Simulation summary

YHg3 (P6_3/mmc) by r²SCAN -> N(E_F) 0.46 per eV per atom
La2YBi3 (Immm) by r2SCAN+rVV10 -> ε_2^inter(3 eV) 13, ε_2^inter(5 eV) 10